Calculated properties

a short-circuited Mo(110)/Hf$_{0.5}$Zr$_{0.5}$O$_2$(001)/Mo(110) capacitor with a polar Pca2_1 film (abrupt single-domain model, ordered alloy of 8 cation layers, bcc Mo coherently strained to the film, cubic fluorite as the polarization reference, 1/6 ML of O added at the top interface (1 ML = one per outermost cation)) was studied in PBEsol with a finer k-mesh on r2SCAN+rVV10 geometries (remark: not checked against measurements), where its excess energy of the P↑ state over the P↓ state equals -0.05 J m⁻².

a shorted capacitor of polar (Pca21) Hf0.5Zr0.5O2 (001) between Ti-ended TiN(111) electrodes (8 cation planes thick, ordered alloy, rock-salt TiN strained to fit the film, abrupt single-domain model, polarization counted from cubic fluorite, with 1/2 N added for each outermost cation at its top interface) was studied in PBEsol with a finer k-mesh on r2SCAN+rVV10 geometries (remark: not checked against measurements), where its excess energy of the P↑ state over the P↓ state equals 0.01 J m⁻².

Within PBEsol on r2SCAN+rVV10 geometries, tetragonal (P4mm) PbTiO$_3$(001) sandwiched between short-circuited Pt(001) electrodes (17 cation planes thick, ending in TiO2, fcc Pt strained to fit the film, abrupt single-domain model, with Sn in place of all the outermost cations at its top interface) (remark: not checked against measurements) is found to have an excess energy of the P↑ state over the P↓ state of -1.95 J m⁻².